Calculated properties

DFT (LDA) run on cubic antiperovskite TlTi3N finished: enthalpy of formation = -1.0 eV atom⁻¹
r2SCAN+rVV10 run on Ta4CoLiK6O12F6 (P-3m1) finished: enthalpy of formation = -2.9 eV atom⁻¹
DFT (r2SCAN) run on sodium calcium zirconium nitride NaCa3Zr4N8 (R-3m) finished: enthalpy of formation = -1.6 eV atom⁻¹
r2SCAN+rVV10 run on BaMn2Te5 (P4/nmm) finished: enthalpy of formation = -0.7 eV atom⁻¹
hybrid DFT (HSE06) run on zinc beryllium sulfide Zn4BeS5 (I-4m2) finished: enthalpy of formation = -1.0 eV atom⁻¹
DFT (r2SCAN) run on zinc hafnium titanium nitride Zn2HfTiN4 (Pc) finished: enthalpy of formation = -1.1 eV atom⁻¹
DFT (r2SCAN) run on calcium aluminum oxide Ca2Al3O6 (I-43m) finished: enthalpy of formation = -3.2 eV atom⁻¹
DFT (r2SCAN) run on gallium vanadium oxide GaVO4 (Pc) finished: enthalpy of formation = -2.3 eV atom⁻¹
DFT (r2SCAN) run on Co3Be17Al4 intermetallic (P-43m) finished: enthalpy of formation = -0.2 eV atom⁻¹
r2SCAN+rVV10 run on NaAsSeS (Cc) finished: enthalpy of formation = -0.7 eV atom⁻¹
hybrid DFT (HSE06) run on Nb5Ta3Al8Sr16O48 (R-3m) finished: enthalpy of formation = -3.1 eV atom⁻¹
hybrid DFT (HSE06) run on Sr3Al2O6 (P21/c) finished: enthalpy of formation = -3.0 eV atom⁻¹ [observed: Sr3Al2O6 (Pa-3): formation enthalpy -3.3398 eV/atom (298 K)]